First-principles data

Compound & Symmetry & Case & Method & Band gap used in the calculation (HSE06 with spin-orbit coupling) [eV] \\
\hline
triclinic Al1 Ga1 In2 Si1 Te4 & P1 & - & r2SCAN's bands fitted to HSE06's (with spin-orbit coupling) & 1.74 \\
rhombohedral C1 Si1 & R3̄m & temperature: 900, bands: hse06, carriers: holes, doping: 19 & r2SCAN's bands fitted to HSE06's (with spin-orbit coupling) & 1.78 \\
monoclinic O8 Pt3 Sn1 & P2₁/c & temperature: 900, bands: hse06, carriers: electrons, doping: 19 & r2SCAN's bands fitted to HSE06's (with spin-orbit coupling) & 2.14 \\
LaWN3 & R3c & temperature: 600, bands: hse06, carriers: holes, doping: 19 & r2SCAN's bands fitted to HSE06's (with spin-orbit coupling) & 1.91 \\
Cu3TaTe4 & P-43m & temperature: 600, bands: hse06, carriers: holes, doping: 19 & r2SCAN's bands fitted to HSE06's (with spin-orbit coupling) & 1.65 \\
trigonal Bi1 Rh3 S6 & P3̄1c & temperature: 900, bands: hse06, carriers: holes, doping: 19 & r2SCAN's bands fitted to HSE06's (with spin-orbit coupling) & 0.71 \\
cubic La1 Pt1 Sb1 & F4̄3m & temperature: 900, bands: hse06, carriers: holes, doping: 19 & r2SCAN's bands fitted to HSE06's (with spin-orbit coupling) & 0.58 \\
monoclinic Cu2 Ge1 Te4 Zn1 & Pc & temperature: 600, bands: hse06, carriers: holes, doping: 19 & r2SCAN's bands fitted to HSE06's (with spin-orbit coupling) & 0.60 \\
cubic Cd4 In6 Sb12 Te1 & I4̄3m & temperature: 300, bands: hse06, carriers: electrons, doping: 19 & r2SCAN's bands fitted to HSE06's (with spin-orbit coupling) & 1.30 \\
Rb2Na2Sn2Sb2BrCl & R3m & temperature: 600, bands: hse06, carriers: electrons, doping: 19 & r2SCAN's bands fitted to HSE06's (with spin-orbit coupling) & 1.28 \\
Ga2Te3 & Cc & - & r2SCAN's bands fitted to HSE06's (with spin-orbit coupling) & 1.15 \\
tetragonal Ag2 Cd1 Si1 Te4 & I4̄2m & temperature: 600, bands: hse06, carriers: electrons, doping: 19 & r2SCAN's bands fitted to HSE06's (with spin-orbit coupling) & 0.90 \\